Computed values

r2SCAN meta-GGA gives the 197Au Mössbauer spectrum of Li4AuTl3 (P4/mmm) a ΔEQ(Au) of -0.63 mm/s, a gold electric field gradient (Vzz) of -5.95 ×10²¹ V/m² and an asymmetry parameter of the electric field gradient at Au of 0.00.

r2SCAN meta-GGA gives the 193Ir nuclear gamma resonance (NGR) spectrum of InZnIr2Co2Ti2 (P-4m2) a ΔEQ(Ir) of -0.14 mm/s, an iridium electric field gradient (Vzz) of -0.82 ×10²¹ V/m² and an asymmetry parameter of the electric field gradient at Ir of 0.82.

r2SCAN meta-GGA predicts that the 197Au nuclear gamma resonance (NGR) spectrum of AuPt2Sc3 (P4/mmm) has a ΔEQ(Au) of 0.24 mm/s, a gold electric field gradient (Vzz) of 2.24 ×10²¹ V/m² and an asymmetry parameter of the electric field gradient at Au of 0.00.

r2SCAN meta-GGA predicts that the 193Ir nuclear gamma resonance (NGR) spectrum of AuIr2Mg2Sc5 (P4/mbm) has a ΔEQ(Ir) of 3.23 mm/s, an iridium electric field gradient (Vzz) of 19.3 ×10²¹ V/m² and an asymmetry parameter of the electric field gradient at Ir of 0.72.

r2SCAN+rVV10 gives the 193Ir nuclear gamma resonance (NGR) spectrum of Ir4InTe8 (F-43m) a ΔEQ(Ir) of -1.57 mm/s, an iridium electric field gradient (Vzz) of -10.2 ×10²¹ V/m² and an asymmetry parameter of the electric field gradient at Ir of 0.00.

r2SCAN meta-GGA predicts that the 193Ir nuclear gamma resonance (NGR) spectrum of IrNiHf (P63/mmc) has a ΔEQ(Ir) of -3.62 mm/s, an iridium electric field gradient (Vzz) of -23.5 ×10²¹ V/m² and an asymmetry parameter of the electric field gradient at Ir of 0.00.

r2SCAN meta-GGA gives the 193Ir Mössbauer spectrum of Rh2IrCu (P4/mmm) a ΔEQ(Ir) of -0.88 mm/s, an iridium electric field gradient (Vzz) of -5.70 ×10²¹ V/m² and an asymmetry parameter of the electric field gradient at Ir of 0.00.

r2SCAN+rVV10 predicts that the 197Au nuclear gamma resonance (NGR) spectrum of AuAgRb4P2 (C2/m) has a ΔEQ(Au) of -6.19 mm/s, a gold electric field gradient (Vzz) of -58.2 ×10²¹ V/m² and an asymmetry parameter of the electric field gradient at Au of 0.09.

r2SCAN meta-GGA predicts that the 197Au nuclear gamma resonance (NGR) spectrum of GaAuSc4C2 (P-6m2) has a ΔEQ(Au) of 2.29 mm/s, a gold electric field gradient (Vzz) of 21.6 ×10²¹ V/m² and an asymmetry parameter of the electric field gradient at Au of 0.00.

r2SCAN meta-GGA gives the 193Ir nuclear gamma resonance (NGR) spectrum of AlGa3IrCa (Pmma) a ΔEQ(Ir) of 0.33 mm/s, an iridium electric field gradient (Vzz) of 1.93 ×10²¹ V/m² and an asymmetry parameter of the electric field gradient at Ir of 0.78.

r2SCAN meta-GGA gives the 193Ir nuclear gamma resonance (NGR) spectrum of Sn2PdIr (Pmc21) a ΔEQ(Ir) of -2.66 mm/s, an iridium electric field gradient (Vzz) of -17.0 ×10²¹ V/m² and an asymmetry parameter of the electric field gradient at Ir of 0.34.

r2SCAN meta-GGA predicts that the 197Au Mössbauer spectrum of Nb2Co2Au (P4/mbm) has a ΔEQ(Au) of 2.28 mm/s, a gold electric field gradient (Vzz) of 21.5 ×10²¹ V/m² and an asymmetry parameter of the electric field gradient at Au of 0.00.

r2SCAN meta-GGA gives the 193Ir nuclear gamma resonance (NGR) spectrum of IrMgSr2O6 (I4/m) a ΔEQ(Ir) of 0.20 mm/s, an iridium electric field gradient (Vzz) of 1.31 ×10²¹ V/m² and an asymmetry parameter of the electric field gradient at Ir of 0.00.

r2SCAN meta-GGA predicts that the 197Au nuclear gamma resonance (NGR) spectrum of AuRuY4 (C2/c) has a ΔEQ(Au) of 1.77 mm/s, a gold electric field gradient (Vzz) of 14.8 ×10²¹ V/m² and an asymmetry parameter of the electric field gradient at Au of 0.90.

r2SCAN meta-GGA gives the 197Au nuclear gamma resonance (NGR) spectrum of InAu4PdSr (I-4m2) a ΔEQ(Au) of -2.09 mm/s, a gold electric field gradient (Vzz) of -18.3 ×10²¹ V/m² and an asymmetry parameter of the electric field gradient at Au of 0.70.

r2SCAN meta-GGA predicts that the 197Au Mössbauer spectrum of Mg2Pd2Au (C2/m) has a ΔEQ(Au) of 1.79 mm/s, a gold electric field gradient (Vzz) of 15.7 ×10²¹ V/m² and an asymmetry parameter of the electric field gradient at Au of 0.69.